Crystal	Symmetry	Case	Functional	Remark	Result
K2CdSiS3Te	Cm, no. 8	on the lattice of Ag2CdSiS3Te	mTASK	-	calculated band-gap energy 2.7 eV
CaWSe2O2	I41	-	r2SCAN meta-GGA	-	calculated band-gap energy 0.7 eV
Rh3CoGa2	P2/m, no. 10	-	SevenNet-l3i5 (machine-learned potential)	-	heat of formation -0.4 eV per atom
TaNb2N	Cmmm	-	DFT (PBEsol)	-	lowest zone-center optical phonon frequency (negative if imaginary) 106.1 cm-1
zinc-blende CdTe	F-43m	-1.6% uniaxial strain along [110]	r2SCAN meta-GGA	-	E_strained − E_unstrained 1.146 meV per atom; uniaxial tensile stress (negative in compression) -0.650 GPa
CsCl-type cobalt monosilicide	Pm-3m, no. 221	-2.25% biaxial strain in the (001) plane	PBEsol+DMFT	-	maximum dynamically screened moment of a d shell in the paramagnetic state 0.239 μB; maximum short-time (τ = 0) d-shell moment 1.312 μB; quasiparticle mass renormalisation 1.476
Ag2TlBSe4	I-4	-	MACE-MPA-0 (machine-learned potential)	-	heat of formation -0.2 eV per atom
CsSiS3	P-1	-0.75% uniaxial strain along [100]	r²SCAN0	-	calculated lowest direct band-gap energy E_dir 4.380 eV
ordered In0.25Ga0.75Te0.75S0.25	P3m1, no. 156	+2% biaxial strain in the (0001) plane	r²SCAN+D3(BJ)	without LO-TO splitting	ω_max(Γ) 285 cm-1
FeB	P-6m2	-	r2SCAN meta-GGA	-	lowest zone-center optical phonon frequency (negative if imaginary) 568.8 cm-1
LaTiNiAs2	I-4m2	-	SCAN	-	density of states within about 0.2 eV of the Fermi energy 0.944 states/eV per atom
AgLiAl2Se4	I-4, no. 82	-	r2SCAN meta-GGA	-	heat of formation -1.0 eV per atom
YNb2Ru3	P4/mmm, no. 123	-	DFT (PBEsol)	-	room-temperature resistivity 67 uOhm cm
ordered Cd0.75Zn0.25S0.75Se0.25	P3m1, no. 156	-	DFT (PBEsol)	-	heat of formation -0.6 eV per atom
La4CuIn3	Pmm2	-	r2SCAN meta-GGA	without LO-TO splitting	ω_max(Γ) 161 cm-1
TaMo3	P4/nmm, no. 129	-	r2SCAN meta-GGA	-	a-axis length 3.179 angstrom; lattice constant c 12.79 angstrom; density ρ 12.04 g/cm^3; mean NN distance 2.736 angstrom